| Crystal | Case | Theory | Remark | Isotropic hyperfine constant a(²⁹Si) [MHz] | ²⁹Si dipolar hyperfine coupling T (A∥ = a_iso + 2T) [MHz] |
|---|---|---|---|---|---|
| diamond cubic elemental silicon | N_Si–Pt_Si, charge 0, spin 1/2, about C1 symmetry, nucleus: Si with 4 Si at 2.35 to 2.38 Å, 3.81 Å from the atom with the most spin | PBEsol on HSE06 geometries | this charge is never the stable one; the isotropic part lacks core polarization | -31.4 | -3.48 |